formula & space group & case & theory & remark & result \\
\hline
defect chalcopyrite In$_2$HgSe$_4$ & - & +1.5% biaxial strain in the (001) plane, other dimensions held & PBE & - & mean distance to the nearest neighbour 2.662 Å; shortest distance from In to its first shell of neighbours 2.650 Å; longest distance from In to its first shell of neighbours 2.651 Å \\
SiAs$_2$O$_7$ & P6$_3$/m & on the lattice of SiP2O7 & PBE & - & mean distance to the nearest neighbour 1.702 Å; mean distance from the As site to its 4 nearest neighbours 1.695 Å \\
niobium molybdenum sulfide NbMoS$_4$ & - & two-dimensional crystal, on the lattice of NbMoSe4 & PBEsol & - & mean distance to the nearest neighbour 2.433 Å; height between the outermost atoms 3.036 Å; mean distance from the S site to its 3 nearest neighbours 2.451 Å \\
strontium zirconium tin oxide Sr$_2$ZrSnO$_6$ & Fm$\bar{3}$m & on the lattice of Sr2TiSnO6 & PBEsol & - & mean distance to the nearest neighbour 2.148 Å; mean distance from the Zr site to its 6 nearest neighbours 2.002 Å \\
barium magnesium phosphide BaMg$_2$P$_2$ & P$\bar{3}$m1 & +2.4% biaxial strain in the (10-10) plane, other dimensions held & PBE & - & mean distance to the nearest neighbour 2.795 Å; shortest distance from P to its first shell of neighbours 2.659 Å; longest distance from P to its first shell of neighbours 2.687 Å \\
tin tungsten oxide SnWO$_5$ & Pmn2$_1$ & on the lattice of TiWO5 & PBE & - & mean distance to the nearest neighbour 1.873 Å; mean distance from the Sn site to its first shell of neighbours 1.948 Å \\
In$_2$NP & P3m1 & +1.5% shear strain between [11-20] and [0001] & PBEsol & - & mean distance to the nearest neighbour 2.265 Å; shortest distance from In to its first shell of neighbours 2.164 Å; longest distance from In to its first shell of neighbours 2.550 Å \\
ordered CaHf$_{0.5}$Zr$_{0.5}$O$_3$ & P4/mmm & on the lattice of Sr2HfZrO6 & r2SCAN & - & mean distance to the nearest neighbour 2.232 Å; mean distance from the Ca site to its 12 nearest neighbours 2.922 Å \\
cadmium gallium sulfide CdGa$_2$S$_4$ & Fd$\bar{3}$m & - & PBEsol & doubtful & mean distance to the nearest neighbour 2.469 Å \\
Ge2BiSb3Te8 & - & sheet, +1.5% biaxial strain in its plane & r2SCAN & - & mean distance to the nearest neighbour 2.967 Å; height between the outermost atoms 11.10 Å; shortest distance from Bi to its first shell of neighbours 3.098 Å; longest distance from Bi to its first shell of neighbours 3.209 Å \\
ordered In$_{0.5}$Ga$_{1.5}$O$_3$ & R3 & on the lattice of Al3InO6 & PBE & - & mean distance to the nearest neighbour 1.912 Å; mean distance from the Ga site to its 6 nearest neighbours 1.969 Å \\
hafnium zirconium tin selenide HfZrSnSe$_6$ & P3m1 & +2% biaxial strain in the (0001) plane, other dimensions held & PBE+D3(BJ) & - & mean distance to the nearest neighbour 2.711 Å; shortest distance from Hf to its first shell of neighbours 2.694 Å; longest distance from Hf to its first shell of neighbours 2.695 Å \\
tetragonal CrB & I41/amd & -1.5% uniaxial strain along [100], other dimensions held & PBEsol & - & mean distance to the nearest neighbour 1.942 Å; shortest distance from B to its first shell of neighbours 1.754 Å; longest distance from B to its first shell of neighbours 1.768 Å \\
ordered In$_{0.75}$Ga$_{0.25}$N & Pm & +4.5% shear strain between [001] and [010] & PBEsol & - & mean distance to the nearest neighbour 2.048 Å; shortest distance from N to its first shell of neighbours 1.946 Å; longest distance from N to its first shell of neighbours 2.201 Å \\
titanium oxide TiO$_2$ & Fd$\bar{3}$m & -2.4% uniaxial strain along [001], other dimensions held & PBE & - & mean distance to the nearest neighbour 1.805 Å; shortest distance from O to its first shell of neighbours 1.805 Å; longest distance from O to its first shell of neighbours 1.805 Å \\
ordered Mg$_{0.5}$Zn$_{0.5}$O & P3m1 & +1.6% uniaxial strain along [0001], other dimensions held & PBE & - & mean distance to the nearest neighbour 2.006 Å; shortest distance from Zn to its first shell of neighbours 2.012 Å; longest distance from Zn to its first shell of neighbours 2.029 Å \\